hydroxylated anatase TiO2(001), with 4.7 terminal OH per nm², surface Ti atom (bonded to 6 O; 1.4 Å below the adsorbate-free surface's top heavy atom) beside intact adsorbed HfCl4, coverage 0.78 per nm² by r²SCAN ΔSCF on r²SCAN+rVV10 geometries (remark: its lab check passed, but had no case like this; the real surface's full reconstruction is left out; less sure for a transition metal in a compound) => core-level Ti 2p3/2 binding-energy shift (relative to the substrate's own line) -0.40 eV, initial-state part of the Ti 2p3/2 shift (relative to the substrate's own line) -0.71 eV, final-state (screening) part of the Ti 2p3/2 shift (relative to the substrate's own line) 0.31 eV
ordered Hf0.5Zr0.5O2 (space group Pc, monoclinic), S_O, polar orthorhombic phase, Hf and Zr in alternate (001) planes, charge +3, spin 1/2, on the O site with 2 Hf and 1 Zr at a mean 2.11 Å, about C1 symmetry, nucleus: Zr with 7 O at 1.97 to 2.37 Å, 4.38 Å from the atom with the most spin by PBEsol on HSE06 geometries (remark: this charge is never the stable one; the isotropic part is numerically unsure by about 3 MHz; the isotropic part lacks core polarization) => isotropic ⁹¹Zr hyperfine coupling a -2.68 MHz
amorphous HfO2 with 6.7×10¹⁴ OH/cm², reaction O-AlMe2* + H2O → O-AlMe(OH)* + CH4 (co-reactant's ligand exchange; following O-H* + AlMe3 → O-AlMe2* + CH4; the grafted Al is bonded to one O and one OH of the surface), cell cross-section 1.19 nm² parallel to the surface by r²SCAN+rVV10 (remark: one patch of a glass that a learned potential made; other bonds change too) => length of the new Al-O bond in the product 1.78 Å, length of the new H-O bond in the product 0.96 Å
amorphous In-Ga-Zn oxide (In:Ga:Zn = 5:1:3), O atom (bonded to 2 In and 1 Zn; 3.89 Å from the defect) at an O vacancy (charge +2; the missing O was bonded to 1 In, 1 Ga and 1 Zn; nearest metals Ga at 1.8 Å, Zn at 2.1 Å, In at 2.4 Å, Zn at 3.3 Å and In at 3.4 Å) by r2SCAN (remark: such values missed their lab check; a learned potential made the glass) => quadrupole coupling C_Q of ¹⁷O 3.41 MHz, field-gradient asymmetry η 0.20
reaction Cu(hfac)(cod)(g) + 11/2 O3(g) → Cu(s) + cod(g) + 5/4 CF4(g) + 15/4 CO2(g) + 11/2 O2(g) + HF(g), cod: 1,5-cyclooctadiene, hfac: hexafluoroacetylacetonate by ωB97M-V with measured sublimation enthalpies (remark: this method missed its lab check) => reaction enthalpy at 298 K -23.55 eV
amorphous In-Ga-Zn-O (In:Ga:Zn = 3:2:1), In atom (bonded to 6 O; 3.64 Å from the defect) at an O vacancy holding one H (charge +1; as H on metal; the missing O was bonded to 1 In, 1 Ga and 1 Zn; nearest metals Ga at 1.8 Å, In at 2.1 Å, Zn at 2.3 Å, Ga at 3.1 Å and In at 3.7 Å) by r2SCAN (remark: not checked against measurements; a learned potential made the glass; without the cell's charged background, about 0.2 eV higher per unit of positive charge; with the core hole its sign may differ) => initial-state In 1s binding-energy shift (relative to its element's mean in the defect-free film) 0.27 eV, initial-state In 1s binding-energy shift (relative to the same atom without the defect) 0.18 eV
amorphous In-Ga-Zn oxide (In:Ga:Zn = 5:1:6), 13 non-hydroxyl O atoms (those within 4 Å of the defect) at interstitial H (charge +1; as a hydroxyl; nearest metals Zn at 2.4 Å, In at 2.5 Å, In at 2.6 Å, In at 2.7 Å and In at 3.0 Å) by r2SCAN (remark: not checked against measurements; a learned potential made the glass; the structure isn't a minimum in HSE06; without the cell's charged background, about 0.2 eV higher per unit of positive charge) => mean initial-state O 1s binding-energy shift (relative to the same atoms without the defect) 0.16 eV
amorphous In-Ga-Zn-O (In:Ga:Zn = 1:3:6), O atom (bonded to 2 Ga and 1 Zn at 1.83 to 1.99 Å), pristine structure from quench run 7 by LAK on r²SCAN geometries (remark: such values missed their lab check; a learned potential made the glass) => quadrupole coupling C_Q of ¹⁷O 5.04 MHz
initially bare monoclinic ZrO2(-111), then modified (O replaced by 2 Br: 5.3 per nm²), recoil ejection of ZrBr2 from the surface, kick along the outward normal to the group ZrBr2 as a whole, which has 2 Zr-O and 2 Zr-Br bonds to the surface and whose Zr lies 1.93 Å below the highest atom, 1.33 nm² cell at 0 K by r2SCAN (remark: not checked against measurements) => frozen-atom removal energy (to take neutral ZrBr2 far away with every atom frozen) 10.91 eV
ZnSe (F-43m) at a substitutional I doping level of 6.9×10²⁰ cm⁻³ (Se-site dopant fraction x = 3.12%), neutral dopants on a regular lattice, r2SCAN cell of the dopant-free crystal, SOC off by HSE06 on r²SCAN geometries (remark: this method missed its lab check) => calculated change in the band gap (undoped host with as many electrons in jellium) -0.075 eV
SiF4 adsorbed on the (131) surface of C54-phase TiSi2 with mixed Si/Ti termination (lattice parameters a < b < c) by detailed balance with unit sticking on rev-vdW-DF2 (remark: this method missed its lab check on binding energies) => log10 of the desorption rate constant in s⁻¹ (200 °C) 10.3, log10 of the desorption rate constant in s⁻¹ (300 °C) 11.1, log10 of the desorption rate constant in s⁻¹ (400 °C) 11.6
adsorbate-free hexagonal La2O3(0001), Mo atom (in F5Mo; bonded to 5 F, and to O of the surface) of reacted MoF6 (split into F5MoO (with O from the slab, on La) and F (on La)), at a coverage of 0.83/nm² by r²SCAN ΔSCF on r²SCAN+rVV10 geometries (remark: not checked against measurements; other products may be lower; a little less sure, as it converged slowly; less sure for a transition metal in a compound) => core-level Mo 3d5/2 binding-energy shift (relative to Mo bonded to 6 F in gaseous MoF6) -5.83 eV, final-state (screening) part of the Mo 3d5/2 shift (relative to Mo bonded to 6 F in gaseous MoF6) -3.73 eV
reaction WCl5(gas) + 5/4 CH3OH(gas) ⟶ W(solid) + 5/4 CO(gas) + 5 HCl(gas) by ωB97M(2) with measured sublimation enthalpies (remark: the same calculation in ωB97M-V missed its lab check) => reaction enthalpy at 298 K 1.47 eV
amorphous Al2O3 (bare surface), etch step Cl2(g) → Cl (on 1 Al) + Cl (on 1 O), with the surface's Al-O formed (Cl2 breaking its Cl-Cl bond), computational cell spanning 1.11 nm² in the surface plane by r²SCAN+rVV10 (remark: not checked against measurements; one patch of a glass that a learned potential made) => adsorption energy before reaction (negative if bound) -0.70 eV, reaction energy (from the separated reactants to the product) -0.28 eV
ordered Ga0.75Al0.25P (space group P-43m, cubic), Rh_Al, chemically ordered alloy by DD-RSH-CAM (remark: less sure for a partly filled d or f shell; a lower state may be missing) => transition level above valence band (+1/-1) 0.88 eV, transition level below conduction band (+1/-1) 1.50 eV
Al-doped t-ZrO2 (P42/nmc, 12.5% cation substitution, 3.12% of O sites vacant for charge compensation, dopants filling successive cation planes normal to the polar-phase c axis), Zr28Al4O62 cell at its equilibrium lattice parameters by PBEsol (remark: not checked against measurements) => calculated band gap (counting any defect levels) 3.94 eV